| crystal | symmetry | system | theory | result |
|---|---|---|---|---|
| Co2Rh4AsP2 | I4mm | compare: mixture | BEEF-vdW | formation energy calculated with the BEEF-vdW functional -0.487 eV/atom; BEEF-vdW ensemble standard deviation of the formation energy 0.098 eV/atom; ensemble error estimate for the energy with respect to the mixture of competing phases 22 meV per atom; proportion of ensemble members predicting it to be more stable than the competing-phase mixture 2 % |
| Mg3Cu2Sb3 | Imm2 | compare: unasked | BEEF-vdW | formation energy calculated with the BEEF-vdW functional -0.240 eV/atom; BEEF-vdW ensemble standard deviation of the formation energy 0.119 eV/atom |